Task: estimate the HSE06 (relaxed in HSE06) result for a +2 charged peroxide defect (self-trapped holes) in amorphous InGaZnO4 (localized within a few Å of an O site at the valence band maximum, originally coordinated by two Zn (1.87, 1.90 Å) and one In (2.06 Å)) (remark: a learned potential made the glass; not checked against measurements, and a related check on crystals missed; one site in one model; a lower form of another sort isn't counted).
Answer: effective correlation energy U_eff -0.65 eV

Q: What does optB88-vdW//rev-vdW-DF2 give for W5Si3 (space group I4/mcm)?
A: The heat of formation is -0.07 eV atom⁻¹.
In experiments on W5Si3 (I4/mcm), the formation enthalpy is -194.6 kJ/mol (298 K).

Task: estimate the HISS result for Va_{Ga} in β-gallia (Ga site with O coordination number 4 and average bond distance 1.84 Å, supercell moment 2 μB for charge -1, 1 μB for charge -2, metastable atomic arrangement for charge -2) (remark: one charge is never the lowest (negative U); this method missed its lab check).
Answer: trap level Et − Ev (2-/-) 2.89 eV and trap depth Ec − Et (2-/-) 2.50 eV

Q: What does r2SCAN give for an O atom (neighbours Zn at 1.99 Å (which has 4 O), In at 2.16 Å (6 O), In at 2.19 Å (5 O), Ga at 2.21 Å (5 O); 3.92 Å from the defect) at an O vacancy holding one H (charge 0; as H on metal; the missing O was bonded to 3 In and 1 Zn; nearest metals In at 1.8 Å, Zn at 2.1 Å, In at 2.2 Å, In at 2.4 Å and Ga at 3.3 Å) in amorphous InGaZnO_x (In/Ga/Zn molar ratio 2/1/1) (remark: not checked against measurements; a learned potential made the glass; it may ionize in a larger cell; this form is never the stable one in HSE06)?
A: The Fermi contact coupling A_iso of ¹⁷O is -77.0 MHz, the principal ¹⁷O hyperfine coupling constant of smallest magnitude is -61.0 MHz, the ¹⁷O hyperfine coupling Ayy (intermediate-magnitude principal value) is -61.0 MHz and the principal ¹⁷O HFCC (largest in magnitude) is -108 MHz.

Task: estimate the r2SCAN+rVV10 result for AlHMe2 adsorbed on α-cristobalite SiO2(101) with 2.4 OSiMe3 and 2.4 OH per nm² (not dissociated, surface concentration 0.61E14 cm-2) (remark: not checked against measurements; distant slab atoms move, so it may depend on the cell's size; one of several forms of this termination; counts from the monomer, though the vapour can be largely dimers).
Answer: adsorption energy E_ads (negative = exothermic) -1.15 eV

Task: estimate the r2SCAN-D4//ωB97X-D3(BJ) result for Br⁻ production by DEA to gas-phase RuBr2(CO)2 with RuBr(CO)2 as the neutral fragment (remark: not checked against measurements).
Answer: thermochemical onset at 0 K -0.72 eV

Q: What does PBEsol + Boltzmann transport with a constant mean free path give for cubic CaPd3O4 (space group Pm-3n) (after r2SCAN structural relaxation) (remark: the same calculation in r2SCAN missed its lab check; it has a gap, or nearly one, in some functional, so may be no metal)?
A: The ordinary Hall coefficient for ωcτ ≪ 1 at 295 K (RH < 0 for electrons) is -11.2 ×10⁻¹⁰ m³/C.

Task: estimate the r2SCAN+rVV10 result for single Mo atom on free-standing ML 1H-WSe2 with an in-plane Se divacancy, both vacancies in the top face at adjacent sites (adatom site after deposition from below).
Answer: net atomic charge of Mo from Bader analysis 0.57 e, Hirshfeld spin population of Mo, N↑ − N↓ 4.55 μ_B, total magnetic moment 6 μ_B and shortest Mo-Se distance 2.68 angstrom